First-principles data

free-standing slab model of the anatase (I41/amd) TiO2 (112) surface containing 6 cation layers, per face and per 29 Å² cell: 1 O exchanged, each for 2 F by HSE06 on r2SCAN+rVV10 geometries (remark: not checked against measurements; the k-mesh can miss a band edge) -> mean electron affinity χ of the two faces, referenced to the bulk conduction band minimum 5.92 eV
face-centred cubic Rh(111) contact with a 4-atomic-layer hexagonal close-packed Re(0001) interlayer, bottom layer first, strain ≤ 1.7%, close-packed directions parallel, both leads aligned by r2SCAN + Landauer transport (remark: this method missed its lab check on sharp joins of pure metals; an idealized interface; it has moments that may be an artifact; a lower structure may exist) -> area-specific resistance 1.21 fΩ m², mean reflection coefficient for electrons 72.6 %, Landauer conductance per unit cross-sectional area 0.5991 ×10¹⁵ S/m²
TiN(111), with a full layer of O in the places of the next N, and H on one O in three, N atom (in C4H12N, which has no bond to the surface; bonded to 3 H and C; donating 2 H bonds to O) of reacted BuNH2 (turned into C4H12N (with H from the slab, with no bond to the surface)), coverage 1.08 per nm² by RPBE ΔSCF on r2SCAN+rVV10 geometries (remark: not checked against measurements; an idealized termination; other products may be lower; the hole is probably overscreened in this small cell; a charge-transfer final state, so the main line may lie higher) -> core-level N 1s binding-energy shift (relative to N bonded to 2 H and C in gaseous BuNH2, after adding the adsorbate-free surface's work function) 0.87 eV
pair of neutral Mg and Br atoms in vacuum, collision: head-on, energy: CM frame, electronic state: lowest found by scalar-relativistic CCSD(T) (remark: not checked against measurements; the basis may hold a barely bound electron too tightly) -> closest-approach distance at 300 eV 0.697 angstrom
gas-phase reaction Ru(hfac)2(CO)2 → Ru(hfac)(CO)2 + hfac, hfac: hexafluoroacetylacetonato by a collision-limit estimate on PBE0-D3(BJ) (remark: not checked against measurements) -> log10 of the upper limit to the high-pressure-limit rate constant (s⁻¹) at 200 °C -13.3, log10 of the upper limit to the high-pressure-limit rate constant (s⁻¹) at 300 °C -7.1, log10 of the upper limit to the high-pressure-limit rate constant (s⁻¹) at 400 °C -2.7
elementary step SiI* + H* → HI* + Si* on NiSi2(111) with Si termination by harmonic transition-state theory on r2SCAN+rVV10//rev-vdW-DF2 (remark: the same calculation in rev-vdW-DF2 missed its lab check on barriers) -> log10 of the forward rate constant in s⁻¹ at 200 °C, per site at unit coverages 0.4, log10 of the forward rate constant in s⁻¹ at 300 °C, per site at unit coverages 2.5, log10 of the forward rate constant in s⁻¹ at 400 °C, per site at unit coverages 4.0, 300 °C reverse rate constant per site at unit coverages, log10(k/s⁻¹) 12.2
AlH2(N(CH3)3) adsorbed on Al-terminated γ-TiAl(110) by RPBE//rev-vdW-DF2 (remark: the same calculation in rev-vdW-DF2 missed its lab check) -> formation energy relative to Al(s), CH4(g), NH3(g) and H2(g) 2.46 eV
w-AlN, N-on-Al antisite (NAl), defect charge -3, electron spin 1/2, point symmetry ~C1 by DFT-HSE06 -> net spin magnetization summed over all Al sites 0.07 electrons, net spin magnetization summed over all N sites 0.93 electrons
amorphous In-Ga-Zn oxide (In:Ga:Zn = 5:1:3), O atom (neighbours Zn at 1.92 Å (which has 4 O), In at 2.12 Å (6 O), In at 2.17 Å (6 O); 2.61 Å from the defect) at interstitial H (charge -1; as H on metal; nearest metals Zn at 1.7 Å, In at 1.7 Å, Zn at 2.5 Å, In at 3.1 Å and In at 3.3 Å) by HSE06 on r2SCAN geometries (remark: such values missed their lab check; a learned potential made the glass; usually not the lowest form at this charge) -> oxygen-17 quadrupolar coupling C_Q 4.84 MHz, η (EFG) 0.18
adsorbate-free CoSi2(111) cut to expose an intact Si-Co-Si sandwich layer, surface Si atom (bonded to 3 Co and 2 Si, and to O of the adsorbate; level with the adsorbate-free surface's top heavy atom; one of 2 alike) beside intact adsorbed SO2, 0.91 nm⁻² coverage by RPBE ΔSCF on r2SCAN+rVV10 geometries (remark: its lab check passed, but had no case like this) -> EB(Si 2p3/2) (EF = 0, calibrated to one experimental line) 99.79 eV, Si 2p3/2 BE shift from the substrate signal 0.29 eV
gas-phase dissociative electron attachment e⁻ + SiH3(OPh) → SiH2(OPh)⁻ + H by B2GP-PLYP-D3(BJ)//ωB97X-D3(BJ) (remark: not checked against measurements) -> minimum energy thermochemically required for the reaction at 0 K 2.25 eV
a free-standing (101) film of 3 cation layers cut from rutile (P42/mnm) GeO2, bare by r2SCAN+rVV10 (remark: not checked against measurements; it may have no barrier to the lower form; only metastable) -> layer-averaged cation Bader charge (cation layer 1 from the surface, mean of top and bottom) 2.44 e, layer-averaged cation Bader charge (cation layer 2 from the surface, mean of top and bottom) 2.59 e
amorphous form of InGaZnO4, O atom (neighbours Ga at 1.81 Å (which has 4 O), Ga at 1.85 Å (4 O), Zn at 2.08 Å (4 O)), quenched structure 5, no defects by DFT-r2SCAN (remark: not checked against measurements; a learned potential made the glass) -> O 1s BE shift (initial state only) vs. mean O BE of the defect-free film 0.60 eV
a-SiO2 with an OH site density of 4.1 sites/nm², reaction O-H* + Hf(NEtMe)4 → O-Hf(NEtMe)3* + HNEtMe (Hf(NEtMe)4 = tetrakis(ethylmethylamido)hafnium) at a full inhibitor layer of (dimethylamino)trimethylsilane (bound by SiMe3(NMe2) + H* → SiC3H9* + C2H7N; 2.8 per nm²), less one molecule per cell,, surface cell area 1.45 nm², p = 10 Pa by transition-state theory on optB88-vdW//r2SCAN+rVV10 (remark: not checked against measurements; from a constrained structure, not a true saddle; one patch of a glass that a learned potential made; the slab has a lower form; with estimated vibrations) -> Ea(from adsorbed state, 250 °C) in the Arrhenius rate law 0.42 eV, log10 k_fwd (k_fwd in s⁻¹, adsorbed reactant) at 250 °C 4.6, log10 of the reverse rate constant in s⁻¹ at 250 °C -0.9, log10 of the reaction probability at 250 °C -5.4
TiC [#225], vacancy-mediated Mn diffusion, on the C sublattice, in a pair with one C vacancy by DFT-r2SCAN -> Bader atomic charge of manganese in the transition-state configuration 0.10 e, μ(Mn) at the transition state 0.86 μB, saddle-point relaxation volume 14.8 Å^3, minimum Mn-C distance at the transition state 1.91 angstrom, minimum Mn-Ti distance at the transition state 2.01 angstrom
dissociation of adsorbed AlH(N(CH3)3) into adsorbed AlH and adsorbed N(CH3)3 on Cu(111) by rev-vdW-DF2 (remark: this method puts whole depositions too far uphill) -> reaction energy at infinite separation of the adsorbed species 0.27 eV
monoclinic HfO2 [#14], Hf-site Zr (ZrHf), charge state q = 0 by DFT-r2SCAN -> 7th shortest Zr–O interatomic distance 2.25 angstrom, k_stretch(Zr–O) for the 7th nearest O 0.4 eV/Å²
interstitial fluorine at the coincidence boundary between the (110) face of tetragonal MoSi2 and the Ti-terminated TiN(111) surface, one impurity atom per 0.71 nm², near-coincidence match of 4:9 surface cells, in-plane rotation 0.1°, misfit accommodated by straining TiN 0.9% and 0.6% by DFT-r2SCAN (remark: this method missed its lab check; an idealized interface, with no sites tried inside the TiN; the conductor would break within itself first) -> solute-induced change in the work of separation per solute atom in the Rice-Wang model, solute on the TiN side after fracture (negative = embrittling) -3.73 eV, solute-induced change in the work of separation per unit area, with the solute left on the TiN fracture surface -0.84 J/m2
N on O's site in amorphous In-Ga-Zn oxide (In:Ga:Zn = 5:1:6), at an O site originally bonded to Zn at 2.02 Å, In at 2.14 Å, Zn at 2.24 Å, In at 2.36 Å by HSE06 (relaxed in HSE06) (remark: a learned potential made the glass; not checked against measurements, and a related check on crystals missed; the RPA puts such levels lower in energy; one site in one model) -> (+/-) level's depth below the conduction band minimum 0.27 eV
amorphous In-Ga-Zn oxide (In:Ga:Zn = 3:1:2), In atom (bonded to 5 O at 2.03 to 2.49 Å), defect-free, quenched sample 3 by DFT-r2SCAN (remark: such values missed their lab check, which had only other elements; a learned potential made the glass) -> quadrupole coupling constant C_Q of ¹¹⁵In 210 MHz, η (EFG) 0.72
AlH3(N(CH3)3) adsorbed on Ni(111) by RPBE//rev-vdW-DF2 (remark: the same calculation in rev-vdW-DF2 missed its lab check) -> E_ads (negative if bound) -1.76 eV, formation energy relative to Al(s), CH4(g), NH3(g) and H2(g) 1.62 eV
pair of neutral Be and Sc atoms in vacuum, pair energy minus the sum of the isolated-atom energies, lowest state found by scalar-relativistic LDA (remark: not checked against measurements) -> V(r = 1.3 Å) 5.856 eV, V(r = 1.4 Å) 4.095 eV, V(r = 1.5 Å) 2.838 eV, V(r = 1.6 Å) 1.873 eV, V(r = 1.8 Å) 0.424 eV, V(r = 2 Å) -0.542 eV
interstitial N at the Σ7 (321)[-111] symmetric tilt grain boundary in CsCl-type NiAl, most favorable interstitial site, 1 solute per 0.92 nm² of boundary by DFT-r2SCAN (remark: not checked against measurements) -> segregation energy, E_seg, with the solute at an interstitial site in bulk NiAl as reference (negative for attraction) -1.15 eV
diamond cubic Si, B–vacancy complex (BSi–VSi), minimum-energy configuration at every charge state by DFT-r2SCAN -> defect relaxation volume for q = 0 -21.5 Å^3, minimum dE_f/dε over defect orientations for biaxial tensile strain in the (001) plane, charge state 0 125 meV/%, maximum dE_f/dε over defect orientations for biaxial tensile strain in the (001) plane, charge state 0 243 meV/%, dE_f/dε for uniaxial stress ∥ [110] (ε > 0 in tension, q = 0, min. over orientations) 22 meV/%, rate of change of the formation energy with uniaxial-stress tensile strain along [110], q = 0, highest value over orientations 206 meV/%